Computed values

[DFT-PBEsol] CaAgIn5 (P4/mmm): lowest optical phonon at the zone centre (negative if imaginary) = 52.02 cm⁻¹, resistivity from phonons at 300 K (in the basal plane) = 15.83 μΩ cm, resistivity from phonons at 300 K (along c) = 21.92 μΩ cm, electron-phonon coupling constant λ = 0.639, electrons' mean free path at 300 K = 7.092 nm
[hybrid DFT (HSE06)] rhombohedral NiO3Pt (R-3): calculated smallest direct gap = 3.701 eV, largest spin moment on one atom = 1.721 μB
[DFT-PBEsol] tetragonal Ru3V2Zn (P4/mmm), uniaxial strain ∥ [001]: -0.8% (remark: without LO-TO splitting): highest zone-center phonon = 285 cm-1
[BLYP] orthorhombic CaGe2Ir2 (Fmmm): volume = 19.5 Å³/atom
[hybrid DFT (HSE06)] cubic CuMoV2 (Fm-3m): formation energy = 0.18 eV/atom
[DFT (LDA)] Ti3NiRh2 (P4/mmm): volume = 13.6 Å³/atom
[MACE-MPA-0 (machine-learned potential)] triclinic AgCuGa2S2Se2 (P1) (remark: without LO-TO splitting): highest zone-center phonon = 302 cm-1
[DFT-PBEsol] cubic BaCd4La (F-43m), using the BaMg4La cell parameters: resistivity at 300 K = 64.7 μΩ cm